Within HSEsol, LiVF6 (C2/m, no. 12) is found to have a theoretical widest gap near the Fermi level of 4.883 eV and a theoretical gap between filled and empty levels of 4.883 eV.
Within GGA-PBEsol, V substituting for Si in 3C-SiC (F-43m) (3.7% V) (remark: doubtful: the moment doesn't fit the electron count, so bands are partly filled on this k-mesh) is found to have a theoretical widest gap near the Fermi level of 1.269 eV and a theoretical gap between filled and empty levels of 0.000 eV. In the lab, undoped SiC (3C, F-43m) shows a band gap of 2.36 eV (300 K).
Within evGW@r²SCAN, the Pb(Sn) defect (site 2 of 2) in MgGeSn2O6 (R3, no. 146) (1 in 8) is found to have a theoretical widest gap near the Fermi level of 2.477 eV and a theoretical gap between filled and empty levels of 2.477 eV.
The Sn(Ni) defect in Ba3NiO4 (R-3c, no. 167) (1 in 4) was studied in revPBE0, where its theoretical widest gap near the Fermi level equals 3.958 eV, its theoretical gap between filled and empty levels equals 3.958 eV, its net spin moment of the cell equals 6 μB and its largest spin moment on one atom equals 1.556 μB.